compound, case, method, remark, result
Mg at a Σ = 13 (431)[-111] symmetric tilt GB in body-centred cubic Mo, "Mo-site substitution, d = 1.7 Å from the GB plane, GB area per solute 1.01 nm²", r2SCAN, this method missed its lab check, segregation energy from a substitutional site in bulk Mo (negative if bound) 0.03 eV
interfacial Ti at coincident Mo(110)/TiN(001), "solute substitution for Mo at a distance of 3.2 Å from the interface plane, one solute per 0.84 nm², 12:10 surface-cell coincidence, 26.2° rotation, strain on TiN -1.9% and -4.1%", r2SCAN, "not checked against measurements; an idealized interface, with no sites tried inside the TiN", segregation energy from a substitutional site in bulk Mo (negative if bound) 0.20 eV
S at the coincidence interface of Mo(110) with β-Si3N4(0001), "one solute atom per 1.05 nm², matched at 15:2 surface cells, rotated by 19.5°, Si3N4 strained by 3.6% and 1.5%", PBEsol, "not checked against measurements; an idealized interface, with no sites tried inside the Si3N4", segregation energy from a substitutional site in bulk Mo (negative if bound) (most stable site) -2.18 eV
F at the Mo(110)/Ti(0001) coincidence interface, "interfacial solute density of one atom per 1.05 nm², 15:14 surface cells in coincidence at 0.4°, titanium layer strained by 1.4% and -0.6%", PBEsol, "not checked against measurements; an idealized interface, with no sites tried inside the Ti; the partner has distorted; a lower, rearranged form isn't counted", segregation energy from a substitutional site in bulk Mo (negative if bound) (most stable site) -4.83 eV
Re at the coincidence interface of Mo(110) with N-terminated WC-type TaN(0001), "substituting for Mo 3.1 Å from the interface plane, one solute atom per 1.05 nm², matched at 15:14 surface cells, rotated by 0.4°, TaN strained by 1.4% and -0.7%", r2SCAN, "not checked against measurements; an idealized interface, with no sites tried inside the TaN", segregation energy from a substitutional site in bulk Mo (negative if bound) -0.19 eV
Al segregant at the O-terminated Mo(110)/SiO2(0001) coincidence interface (SiO2 as α-quartz), "1 solute per 1.19 nm², 17:6 surface unit cell match, twist angle 4.7°, SiO2 strain -0.9% and -4.3%", PBEsol, "not checked against measurements; an idealized interface, with no sites tried inside the SiO2; the partner has distorted", segregation energy from a substitutional site in bulk Mo (negative if bound) (most stable site) -0.67 eV
interfacial Cl in Mo(110)/bcc Ta(110) matched in a coincidence cell, "interfacial solute density of one atom per 0.63 nm², 9:8 surface cells in coincidence at 19.5°, tantalum layer strained by 1.1% and 1.1%", RPBE, "not checked against measurements; an idealized interface, with no sites tried inside the Ta; an atom of the conductor has entered the other material", segregation energy from a substitutional site in bulk Mo (negative if bound) (most stable site) -1.58 eV